compound, space group, theory, result
RaGd2F8, C2/m, r2SCAN with spin–orbit coupling, "orbital moments (spins along b, Gd) 0.014 μB; orbital moments (spins along [1 0 −0.80], Gd) 0.014 μB"
Sr3Pd2Pt2Ga4, P-3m1, r2SCAN, field gradient Vzz (Pt) 21.8 ×10²¹ V/m²; field gradient's asymmetry (Pt) 0.00
ZrFeZn, Imma, r2SCAN with spin–orbit coupling, "orbital moments (spins along b, Zr) -0.017 μB; orbital moments (spins along b, Fe) 0.051 μB; orbital moments (spins along c, Zr) -0.021 μB; orbital moments (spins along c, Fe) 0.052 μB"
Ba3AsN, "C2/m, No. 12", HSE06 with spin–orbit coupling, undoped Seebeck coefficient with scattering by density of states (900 K) 428 μV/K